Simulation summary

1. ordered Ta$_{0.5}$Nb$_{0.5}$Fe$_{2}$Pt [P4/mmm], 2/2 SL: PBEsol+DMFT calculated band gap 0.00 eV
2. MnFeIr$_{4}$Co$_{2}$ [Pmmm], 1/1 SL: DFT (LDA) (remark: doubtful) magnetocrystalline anisotropy (positive for an easy axis) -0.579 meV/atom, magnetocrystalline anisotropy per volume (positive for an easy axis) -7.495 MJ/m³